DFT results

## individual Cu ad-atom on Cu(111) whose topmost layer has one in four atoms replaced by Mg
transition-state theory on RPBE with r²SCAN+rVV10's prefactor results
remark: not checked against measurements; the added element's arrangement is assumed; the prefactor is assumed, and may be tenfold off
k_ex per path, adatom ↔ surface atom (T = 25 °C): 75 s⁻¹
k_ex per path, adatom ↔ surface atom (T = 100 °C): 12000 s⁻¹
k_ex per path, adatom ↔ surface atom (T = 250 °C): 3.6e+06 s⁻¹
k_ex per path, adatom ↔ surface atom (T = 400 °C): 8.6e+07 s⁻¹

## single W adatom on Ta(110) with 0.25 ML Al substituted into the top layer
transition-state theory on r²SCAN+rVV10 results
remark: not checked against measurements; the added element's arrangement is assumed; the prefactor is assumed, and may be tenfold off
k_ex per path, adatom ↔ surface atom (T = 25 °C): 1.7e-14 s⁻¹
k_ex per path, adatom ↔ surface atom (T = 100 °C): 3.3e-09 s⁻¹
k_ex per path, adatom ↔ surface atom (T = 250 °C): 0.0036 s⁻¹
k_ex per path, adatom ↔ surface atom (T = 400 °C): 8.1 s⁻¹